Benchmark for Ag2S (Fm-3m)

Density
- calculated, PBEsol: 7.291 g/cm³
- calculated, LDA: 7.55 g/cm³
- calculated, PBE: 6.774 g/cm³
- expt.: 6.68 g/cm³ (high-argentite, I, cubic, 873 K, X-ray density)

Lattice constant a
- calculated, PBEsol: 6.089 Å
- calculated, LDA: 6.019 Å
- calculated, PBE: 6.24 Å
- expt.: 6.269 Å (high argentite, cubic)